Simulation summary

formula; functional; net change in energy since the start [eV]
Si: silicon with 2 Sb added and 1 Si removed, in charge state +1, structure 81d96f; PBEsol; -0.15